Simulation summary

According to PBEsol, VFeCoAu (space group Pmmm, no. 47) (remark: doubtful) has a volume of 12.5 Å³/atom. At the PET-OMat-S (machine-learned potential) level, HfZrZn2Ga4 (space group I4/mmm) (-0.5% biaxial strain in the (110) plane) shows a volume of 16.7 Å³/atom.